First-principles data

Crystal & Symmetry & System & Method & Remark & Substitutional energy [eV] \\
\hline
Co1 Ge1 Mn1 & P6₃/mmc & ruthenium atom occupying a cobalt lattice site (RuCo), 1 in every 12 substituted & optPBE-vdW & doubtful: it includes the strain energy of another functional's geometry & 0.30 \\
Ge2 Mg1 Pd1 Sr1 & I4̄m2 & silver atom occupying a palladium lattice site (AgPd), 1 in every 5 substituted & WC & doubtful: it includes the strain energy of another functional's geometry & 0.60 \\
As1 Cd1 P1 Sn1 & I2₁2₁2₁ & selenium atom occupying an arsenic lattice site (SeAs), 1 in every 8 substituted & r2SCAN+SOC & doubtful: it includes the strain energy of another functional's geometry & 0.10 \\
Al4As3Sb & Cm & Ga substituting for Al (site 3 of 6), 1 in 24 & r²SCAN & - & 0.40 \\